Computed values

Crystal	System	Theory	Remark	Result
a-Si₀.₆₃La₀.₃₂Ti₀.₀₅O₁.₀₁₈N₀.₅₄₈	-	a learned potential	-	mass density ρm 4.156 g/cm3; number density of atoms 72.575 atoms/nm³; ⟨CN_cation⟩ 5.083
a-Si₀.₈₄La₀.₁₆O₀.₂₈₉N₁.₀₈₇	-	r2SCAN+rVV10	a learned potential made the glass	material density 3.729 g/cm3; E-modulus 168.107 GPa; ⟨CN_cation⟩ 4.475; average bond length d_avg 1.943 Å; E_form -1.574 eV/atom
a-Ta₂₈.₅₇O₇₁.₄₃	Cu_Ta center	HSE06	this method failed its lab check; a learned potential made the glass	standard deviation of the thermodynamic transition level ε(-2/-3) with respect to the VBM, over sites 0.30 eV; standard deviation of the thermodynamic transition level ε(-3/-4) with respect to the VBM, over sites 0.55 eV; standard deviation of the thermodynamic transition level ε(-1/-3) with respect to the VBM, over sites 0.22 eV
a-Sn₁₄Ge₁₇Se₆₉	-	r2SCAN+rVV10	a learned potential made the glass	electronic dielectric constant 7.29; static relative permittivity 12.4
Fe₇₃Si₁₃B₁₄ metallic glass	-	r²SCAN	a learned potential made the glass	harmonic cV at 100 K 0.233 J/g·K; harmonic cV at 150 K 0.337 J/g·K; harmonic cV at 200 K 0.401 J/g·K; harmonic cV at 250 K 0.441 J/g·K; harmonic cV at 300 K 0.466 J/g·K; harmonic cV at 400 K 0.496 J/g·K
amorphous 67SiO₂·26.6TiO₂·6.4B₂O₃	-	r2SCAN+rVV10	a learned potential made the glass	mean Born effective charge of boron 2.32 e; mean Born effective charge of oxygen -1.77 e; mean Born effective charge of silicon 3.43 e; mean Born effective charge of titanium 3.90 e
amorphous Zr46La24Hf21Al9 oxide	-	r2SCAN+rVV10	a learned potential made the glass	material density 6.205 g/cm3; E-modulus 111.469 GPa; ⟨CN_cation⟩ 6.248; average bond length d_avg 2.197 Å; E_form -3.667 eV/atom
a-In₁₀Ge₃₈Se₅₂	-	r2SCAN with HSE06's shift	a learned potential made the glass; this method failed a lab check: Tauc gap, between like materials	computed Tauc optical gap 0.873 eV